Formula; Space group; Case; Functional; Result
4H-SiC; P63mc; carbon antisite on the silicon site adjacent to a carbon antisite on the silicon site, 4H polytype, charge +1, spin 1/2, on the quasi-cubic site of Si and the quasi-cubic site of Si, about C1 symmetry, nucleus: C with 4 Si at 1.87 to 1.90 Å, 2.92 Å from the atom with the most spin; HSE06; "isotropic ¹³C hyperfine coupling constant 15.3 MHz; ¹³C anisotropic hyperfine parameter b (A∥ = a + 2b) 4.60 MHz; spin density integrated over the atom's Voronoi cell 0.041 electrons; site-projected net spin of s character (PAW sphere) 0.003 electrons; integrated p spin density inside the atomic PAW sphere 0.023 electrons"
diamond (C); -; substitutional selenium dopant, charge +1, spin 1/2, about Cs symmetry, nucleus: C with 4 C at 1.54 to 1.57 Å, 2.93 Å from the atom with the most spin; PBEsol on HSE06 geometries; "isotropic ¹³C hyperfine coupling constant 39.3 MHz; ¹³C anisotropic hyperfine parameter b (A∥ = a + 2b) 0.96 MHz; spin density integrated over the atom's Voronoi cell 0.013 electrons"